## rhombohedral MgSc$_2$GeO$_6$ (space group R3, no. 146), substitutional Zr impurity at the Sc site (site 1 of 2), 1 out of 14
optB86b-vdW results
remark: doubtful: the moment doesn't fit the electron count, so bands are partly filled on this k-mesh
total magnetization of the cell: 0.872 μB
highest spin moment of any atom: 0.379 μB

## rhombohedral CaCu$_2$Si (space group R$\bar{3}$m, no. 166), (10$\bar{1}$0) face, thickness t = 5.9 Å
DFT-r2SCAN results
surface energy γ: 1.47 J/m^2

## RhNi$_3$, (100) film, t$_{film}$ ≈ 8 Å, surface ∥ parent {0001}_hex
DFT-r2SCAN results
WF: 5.02 eV

## cubic Cs$_2$NpBr$_6$ (space group Fm$\bar{3}$m, no. 225), (111) face, thickness t = 6.3 Å
DFT-r2SCAN results
remark: doubtful: it includes the strain energy of another functional's geometry
surface energy γ: 0.00 J/m^2